Calculated properties

Ca3BO3P (P6_3/mmc, hexagonal) by DFT (r2SCAN) => mean atomic volume 16.4 Å³/atom
Ti3C2N (Immm, orthorhombic) by r2SCAN+DMFT at 600 K with a fixed double counting => magnetic-ion share of the DMFT DOS at the gap edge where that share is smaller (0 if gapless or if a wide band sets the gap) 0.00 %
AlFeSm3S7 (P6_3, hexagonal) by hybrid DFT (HSE06) => HSE06-calculated average altermagnetic (AM) splitting of opposite-spin bands 0.0273 eV
CaN6 (Fddd, orthorhombic) by DFT (r2SCAN) => bulk modulus K 52 GPa; vs experiment: bulk modulus 31 GPa
PdAu2 (P-3m1) by DFT (r2SCAN) => rigidity modulus 35 GPa, modulus of elasticity 97 GPa
V2La5O12 (C2/m, monoclinic) by hybrid DFT (HSE06) => calculated bandgap 1.62 eV
Fe4Ba4O11 (Amm2, orthorhombic) by DFT (r2SCAN) => bulk modulus K 116 GPa
Nb2AgLaO7 (I-4m2, tetragonal) by hybrid DFT (HSE06) => calculated min. direct gap 2.63 eV
HgBiSb (C2/m) by r2SCAN+rVV10 => formation energy from the elements 0.05 eV/atom
Ga6Mn (P2_1/m, monoclinic), (010)-oriented surface by DFT (r2SCAN) (remark: perhaps lowered by a distortion) => surface energy γ 0.78 J/m²
K2Ga3 (I4/mmm), (001) surface, another cut by DFT (r2SCAN) (remark: may be polar) => surface energy γ 0.42 J/m²
Ba5V5O14 (P-3m1) by DFT (r2SCAN) => mean atomic volume 14.5 Å³/atom